Calculations on an O atom (bonded to 1 Ga and 2 Zn; 3.11 Å from the defect) at an O vacancy (charge +2; the missing O was bonded to 2 Ga and 1 Zn; nearest metals Zn at 2.2 Å, Ga at 2.3 Å, Ga at 2.6 Å, Zn at 3.3 Å and Zn at 3.5 Å) in In-Ga-Zn oxide (amorphous, 1:2:1 metal atomic ratio) with r²SCAN (remark: such values missed their lab check; a learned potential made the glass) yield a ¹⁷O quadrupole coupling C_Q (eQV_zz/h) of 3.94 MHz and a quadrupolar asymmetry of 0.34. Calculations on Hf₂Pd₂In (#127) (after r2SCAN structural relaxation) with LAK + Boltzmann transport with a constant mean free path (remark: the same calculation in r2SCAN missed its lab check; so anisotropic that a polycrystal's value can lie far from the mean) yield an apparent charge-carrier density from the modulus of the mean Hall constant at 295 K of 4.15 ×10²² cm⁻³ and a μ_Hall/ℓ (T = 295 K, MFP ℓ in nm) of 0.921 cm2/V·s.